Simulation summary

r²SCAN+rVV10 predicts that a neutral Te vacancy in rhombohedral Bi2Te3 (R-3m) (site 6c at 0 0 0.21, Te-rich) has an E_form of 1.8 eV.
DFT-r2SCAN gives a tetragonal BaAg2As2(101) slab (I4/mmm) (terminated by a half layer of Ba, with Ag beneath) a WF of 2.1 eV.
Measurements on MoO3 (Pnma) find an electron affinity of 6.4 eV. DFT-r2SCAN gives a monoclinic β-MoO3(010) slab (O-terminated, with a half layer of O and Mo beneath, from the bulk band edges) an electron affinity of 6.3 eV.
DFT-r2SCAN gives a tetragonal V2CrGe(100) slab (P42/mmc) (Cr2Ge-terminated, with V beneath and, on the other side, V-terminated, with V2Ge beneath) a mean E_surf of 2.27 J/m² and a mean tensile surface stress τ (in-plane average) of 1.6 N/m.
DFT-HSE06 predicts that B vacancy in B2CS (I-42d) has a (+1/0) thermodynamic transition level above the valence band edge of 0.05 eV, a (+1/0) thermodynamic transition level below the conduction band edge of 2.17 eV, a (0/-1) thermodynamic transition level above the valence band edge of 0.56 eV and a (0/-1) thermodynamic transition level below the conduction band edge of 1.66 eV.
r²SCAN+rVV10 gives SnSb2Te4 (R-3m) an electron affinity (EA) of a single layer of 4.17 eV, an out-of-plane distance between a layer's outermost nuclei of 11.07 Å, a lattice strain on going from bulk to free-standing monolayer of -0.4 %, a centre-to-centre layer separation in the crystal of 13.97 Å and a minimum interatomic separation between neighbouring layers of 3.86 Å.
DFT-HSE06 predicts that the (110) surface of Zn2GeSiN4 (I-4) (ending in N over ZnSi, from the bulk band edges) has an electron affinity of 3.1 eV.
DD-RSH-CAM predicts that the v_{P} defect in tetragonal BeCdSi2P4 (I-4) has a (+1/0) thermodynamic transition level above the valence band edge of 0.69 eV, a (+1/0) thermodynamic transition level below the conduction band edge of 1.40 eV, a (0/-1) thermodynamic transition level above the valence band edge of 1.24 eV and a (0/-1) thermodynamic transition level below the conduction band edge of 0.85 eV.
r²SCAN+rVV10 predicts that the (20-1) surface of Sc5SiTe5 (C2/m) (ending in Sc3SiTe2 over Sc) has a WF of 3.9 eV.
DFT-r2SCAN predicts that the Cd_{In}–v_{In} complex in zinc-blende InP (remark: Cd_In–v_In can rearrange into a lower defect) has a metastable (-1/-2) thermodynamic transition level above the valence band edge of 0.65 eV and a metastable (-2/-3) thermodynamic transition level above the valence band edge of 0.76 eV.
r²SCAN with HSE06 band edges predicts that the Mg_{Y} defect in orthorhombic YF3 (Pnma) (remark: further charges may be stable) has a number of unpaired electrons per defect of charge 0 of 1 and a number of unpaired electrons per defect of charge -1 of 0.00.
r²SCAN with HSE06 band edges predicts that N on O's site in Ca4Al2Si2O11 (C2) (site 4c at 0.02 0.79 0.75, in the growth that favours it most) has an energy of formation for net charge +1 with the electron chemical potential at the VBM of 1.45 eV, an energy of formation for net charge 0 with the electron chemical potential at the VBM of 2.35 eV and an energy of formation for net charge -1 with the electron chemical potential at the VBM of 4.16 eV.
DFT-r2SCAN predicts that an α-Ca3Al2N4(010) slab (N-terminated, with CaAl beneath, from the bulk band edges) has a VBM depth below vacuum of 3.4 eV.
r²SCAN with HSE06 band edges predicts that the v_{Li} defect in β-LiAsSe2 (remark: further charges may be stable) has a PL FWHM (300 K, electron capture, initial charge 0) of 0.39 eV.
DFT-r2SCAN predicts that a triclinic Sr13Rh2(10-3) slab (P-1) (Sr-terminated, with Sr11Rh2 beneath) has a Δz of surface Sr (positive away from the slab center) of 0.02 Å.
r²SCAN with HSE06 band edges predicts that the S_{Zn} defect in zinc-blende ZnS (F-43m) has a (-1/-2) thermodynamic transition level above the valence band edge of 2.43 eV and a (-1/-2) thermodynamic transition level below the conduction band edge of 0.94 eV.